Simulation summary

| formula | space group | system | theory | remark | result |
|---|---|---|---|---|---|
| beta-Si$_{3}$N$_{4}$ | P6$_{3}$/m | C$_\text{i}$ center, spin magnetic moments of 2 and 1 μB in charge states 0 and -1, respectively | r2SCAN + one-dimensional multiphonon theory with HSE06 coupling | the carrier changes its orbital on the way; from an extrapolated curve; other routes probably dominate; near or past the s-wave limit, so it only shows fast capture; such values missed their lab check badly, and real capture can be far faster | direct multiphonon capture cross-section at 300 K (hole capture at charge -1) 5.6e-14 cm² |
| gaseous SnH2(PH3) | - | name: dihydrido(phosphine)tin | ωB97M-V//ωB97X-D3(BJ) | - | change in the cation's energy on relaxing from the neutral's geometry -0.57 eV |
| fluorinated (10-10)-oriented wurtzite ZnO, fluorine areal density 11.9×10¹⁴ cm⁻² | - | reaction Zn(TMEDA)* + 2 F* → Zn vacancy + ZnF2(TMEDA)(g) (TMEDA = tetramethylethylenediamine) at a top Zn atom (originally bonded to 4 F and 1 O), 1.34 nm² surface cell | r2SCAN+rVV10 | not checked against measurements; a state may be metastable; the surface is metastable, as it has a lower form | desorption energy of the etch product 3.03 eV |
| O vacancy with added Cl near the amorphous SiO$_{2}$/amorphous InGaZnO$_{4}$ interface | - | a-InGaZnO$_{4}$ side of interface 2, d = 0.7 Å | HISS | one site in one model; a lower structure may be missing; not checked against measurements | binding energy (positive if bound) relative to a free Cl atom (Fermi level at the VBM of amorphous InGaZnO4) -0.95 eV; binding energy (positive if bound) relative to a free Cl atom (Fermi level at mid-gap of amorphous InGaZnO4) 0.83 eV; binding energy (positive if bound) relative to a free Cl atom (Fermi level at the CBM of amorphous InGaZnO4) 2.61 eV |
| a-SiCN:H with 39 at.% H (modeled as Si$_{36}$N$_{22}$C$_{28}$H$_{54}$) | - | reaction Si-N + HF → Si-F + H-N of one molecule with one Si-N bond, single site picked for low TS energy, d(Si–N) = 1.76 Å, attacked Si coordination 1 H + 1 N + 2 C, leaving N coordination 3 Si, ∠Si–N–Si = 106° and 117° from that bond | r2SCAN+rVV10 | the glass is a bond-switching model; the highest of 2 saddles | theoretical gap of the cell at Γ (at the transition state) 3.99 eV |
| bare Cu(111) | - | Br atom (bonded to 3 Cu of the surface) of reacted BrF3 (split into Br (on Cu) and 3 × F (on Cu)), coverage 1.14 per nm² | r2SCAN ΔSCF on r2SCAN+rVV10 geometries | its lab check passed, but had no case like this; other products may be lower | core-level Br 3d5/2 binding energy (from the Fermi level, calibrated to one measured line) 68.66 eV |
| clean Si(111)-2×2 with adatoms | - | band of the Si-H stretch of SiH3 bonded to Si (one mode per cell) at the reacting site after the step Si2H6(g) → Si2H5* + H* (at an adatom and the nearest rest atom (bare Si and bare Si)), cell area 1.5 nm² | r2SCAN+rVV10 | the product may have lower forms | mean length of the stretching bonds 1.486 Å; Cartesian force constant between the bond's two atoms (along the bond) 16.5 eV/Å² |
| atomic H adsorbed on Si-terminated C54-TiSi2(111) precovered with 8.8 Br per nm² | - | surface cell area 1.36 nm² | optB88-vdW//rev-vdW-DF2 | the same calculation in rev-vdW-DF2 missed its lab check on clean surfaces; the surface itself rearranges; the layer has a lower arrangement that the search missed; the search may have missed a lower arrangement of the layer; may include a further rebuilding of the surface; the layer is metastable | formation energy (against H2(g)) -0.34 eV; change in adsorption energy from the clean surface (positive if weaker) -0.09 eV |
| a-InGaZnO$_{4}$ | - | O atom (bonded to 2 Ga and 1 Zn; 3.94 Å from the defect) at an O vacancy holding two H (charge +2; as one H on metal and a hydroxyl; the missing O was bonded to 3 In and 1 Zn; nearest metals In at 1.8 Å, Zn at 2.0 Å, In at 2.4 Å, In at 2.6 Å and Ga at 3.5 Å) | r²SCAN | such values missed their lab check; a learned potential made the glass; includes a lasting rearrangement of the glass | quadrupole coupling C_Q of ¹⁷O 5.82 MHz; field-gradient asymmetry η 0.45 |
| bare Ru(0001) | - | surface Ru atom (bonded to 9 Ru, and to Mo of the adsorbate; 0.1 Å above the adsorbate-free surface's top heavy atom) beside the adsorbed product of the step MoO2Cl2 → MoOCl2* + O*, coverage 0.99 per nm² | r2SCAN ΔSCF on r2SCAN+rVV10 geometries | its lab check passed, but had no case like this; the product may have lower forms | core-level Ru 3d5/2 binding energy (from the Fermi level, calibrated to one measured line) 279.88 eV; core-level Ru 3d5/2 binding-energy shift (relative to the substrate's own line) -0.11 eV; initial-state part of the Ru 3d5/2 shift (relative to the substrate's own line) -0.21 eV; final-state (screening) part of the Ru 3d5/2 shift (relative to the substrate's own line) 0.10 eV |
| bare TiN(100) | - | reaction [C2H5O]* + MoO2Cl2 → Cl* + [C2H5O]MoO2Cl at a full inhibitor layer of ethanol (bound by EtOH → C2H5O* + ½ H2; 6.7 per nm²), less one molecule per cell,, 1.78 nm² cell, gas at 10 Pa | transition-state theory on optB88-vdW//r2SCAN+rVV10 | not checked against measurements; its electronic state is in doubt; no saddle was found; the adsorbed product is only the whole precursor, with a bridging ligand; the products lie above the transition state; with estimated vibrations | log10 of the net rate per site in s⁻¹, ignoring competing reactions (250 °C) -16.0; log10 of the net rate per site in s⁻¹, ignoring competing reactions (400 °C) -7.9; log10 of the net rate per site in s⁻¹, ignoring competing reactions (550 °C) -2.8 |
| non-crystalline Al$_{2}$O$_{3}$ with 7.2 surface OH groups per square nanometer | - | reaction O-H* + Ru(EtCp)(dmpd) → O-Ru(dmpd)* + EtCpH (Ru(EtCp)(dmpd) = (2,4-dimethylpentadienyl)(ethylcyclopentadienyl)ruthenium), 10 Pa gas pressure, 1.11 nm² cell | transition-state theory on ωB97M-V//r2SCAN+rVV10 | r2SCAN+rVV10 missed its lab check on sticking probabilities; crowded by its periodic images; one patch of a glass that a learned potential made; the slab has a lower form; with estimated vibrations | log10 of the net rate per site in s⁻¹, ignoring competing reactions (150 °C) -21.3; log10 of the net rate per site in s⁻¹, ignoring competing reactions (250 °C) -16.7; log10 of the net rate per site in s⁻¹, ignoring competing reactions (350 °C) -14.0; log10 of the net rate per site in s⁻¹, ignoring competing reactions (450 °C) -12.1 |
| L11 PtCu | - | - | r2SCAN+SOC | not checked against measurements | ballistic conductance per area (across the (0001) plane) 0.449 ×10¹⁵ S/m²; ballistic conductance per area (across the (10-10) plane) 0.927 ×10¹⁵ S/m²; ballistic conductance per area (across the (11-20) plane) 0.970 ×10¹⁵ S/m²; ballistic conductance per area (across the (10-11) plane) 0.930 ×10¹⁵ S/m²; ballistic conductance per area (mean over all planes) 0.839 ×10¹⁵ S/m² |
| wurtzite AlN with Mg on 16.7% of the cation sites and Ti on 16.7% of the cation sites | - | (0001) film at -3% biaxial strain, one quasi-random Al32Mg8Ti8N48 cell | r²SCAN | the same calculation in r2SCAN+rVV10 missed its lab check | electromechanical coupling kt² 3.2 % |
| LuPd$_{2}$Si$_{2}$ | I4/mmm | - | GGA-PBEsol | not checked against measurements | ballistic conductance per area (across the (001) plane) 0.856 ×10¹⁵ S/m²; ballistic conductance per area (across the (100) plane) 0.598 ×10¹⁵ S/m²; ballistic conductance per area (across the (110) plane) 0.570 ×10¹⁵ S/m²; ballistic conductance per area (across the (101) plane) 0.655 ×10¹⁵ S/m²; ballistic conductance per area (across the (111) plane) 0.597 ×10¹⁵ S/m²; ballistic conductance per area (mean over all planes) 0.697 ×10¹⁵ S/m² |
| La on Hf's site in a stack of amorphous HfO2 and amorphous SiO2 between TiN(001) electrodes with 1.7 more O per nm² | - | 11.2 Å from the electrode's outer plane at interface 2 (with the amorphous SiO2) and 0.3 Å from the boundary between the oxides, in the amorphous HfO2, at a site bonded to 6 O, 8.6×10¹³ per cm² | LAK | one site in one model | number of Bader electrons that the electrode gains from the defect -0.52; Bader charge of the La atom 2.25 e |